Calculated properties

At the PET-OMat-S (machine-learned potential) level, TiAl$_4$ [Immm] shows an atomic volume of 16.3 Å3/atom. At the GGA-PBEsol level, a neutral Mo monovacancy (VMo) (next to 4 Mo and 4 W) in ordered W$_{0.25}$Mo$_{0.75}$ [P4/mmm] (32-atom cell) shows a DOS within ~0.4 eV of E$_F$ of 0.570 states/eV per atom. According to GGA-PBE, a TiFe$_3$Co$_2$(100) slab [Cmmm] (8.0 Å film) (remark: doubtful) has a mean distance to the closest neighbouring atom of 2.456 Å, a film thickness measured between the outermost atomic centers of 6.338 Å and a minimum distance between any two atoms of 2.417 Å. At the PBE+D3(BJ) level, an ordered HgS$_{0.5}$Se$_{0.5}$(11$\bar{2}$0) slab [P3m1] (8.5 Å film) shows an EA of 4.57 eV. At the r2SCAN+rVV10 level, a sheet of α-SnO [P4/nmm] (1 layer) shows a mean distance to the closest neighbouring atom of 2.221 Å, a vertical distance between the top and bottom atoms of 2.364 Å and a cell length a of 3.760 Å. According to r2SCAN+rVV10, Hf substituting for Bi (site 2 of 3) in Bi3SbTe6 [R3m] (1 in 12) has a cell length a of 4.375 Å, a c lattice constant of 62.08 Å, an avg. dopant–NN distance (6 neighbors) of 2.918 Å and a relative change in volume per atom of -0.348 %. At the GGA-PBE level, TiIn$_3$O$_6$ [R3] shows a magnetic moment of 0.05 μB/atom. At the GGA-PBEsol level, a Bi$_2$O$_3$(0001) slab [R$\bar{3}$c] (6.9 Å film) shows an EA of 1.95 eV. According to GGA-PBEsol, a ScInO$_3$(100) slab [C2/m] (17.3 Å film) has an EA of 4.42 eV. According to SevenNet-0+D3(BJ) (machine-learned potential), ordered Mg$_{0.2}$Zn$_{0.8}$O [R3m] has an elastic stiffness coefficient c$_{44}$ of 31.94 GPa and a Hill-averaged Poisson ratio of 0.372. According to PBE0@PBE, the (010) surface of AlTaO4 [Pbcn] (16.9 Å film) has an ionization potential (IP) of 8.74 eV. According to EAM (force field), a 4H-Cu(0001) slab [P6$_3$/mmc] (10.3 Å film) has a γ$_{surf}$ of 1.17 J/m2. Experimentally, Cu (Fm-3m) has a mean surface energy of 1.75 J/m² (in ultra high vacuum or helium). According to GGA-PBE, Nb substituting for Pt (NbPt) in sudovikovite (PtSe$_2$) (under +2.4% of biaxial strain in the (0001) plane, 1 in 9) has a DOS within ~0.4 eV of E$_F$ of 0.331 states/eV per atom. According to PW91, a Mo$_3$Al(010) slab [Immm] (8.8 Å film) has a DOS within ~0.2 eV of E$_F$ of 0.887 states/eV per atom. At the DFT-LDA level, the (110) surface of zinc-blende InP [F-43m] (10.5 Å film) shows a theoretical minimum vertical band gap of 0.900 eV. Experimentally, bulk InP (F-43m) has a band gap of 1.35 eV (300 K). According to GGA-PBE, PbSnSTe [R3m] has a min. optical phonon freq. at Γ (imag. as negative) of 30.12 1/cm.